DFT results

Calculations on gaseous LaCl3(CO)⁻ (doublet, anion of: carbonyltrichlorolanthanum) with ωB97X-D3(BJ) yield a Hirshfeld charge on the La atom of 0.59 e, a least positive Hirshfeld charge on one Cl atom of -0.42 e, a most positive Hirshfeld charge on one Cl atom of -0.40 e, a Hirshfeld charge on the carbonyl ligand of -0.35 e, a Hirshfeld spin population on the La atom of 0.28 and a lowest Hirshfeld spin population on one Cl atom of 0.01.